Simulation summary

We ran HSE06 at r2SCAN's lattice on a pair made of a carbon dopant on an arsenic site and a tellurium dopant on an arsenic site (C_{As}–Te_{As}) in zinc-blende GaAs (Cs geometry, charge q = 0) and found that its mean bond length d_C–Ga from the defect C to its 4 nearest Ga atoms (64-atom host supercell, 1×1×1 k-mesh) is 2.044 angstrom.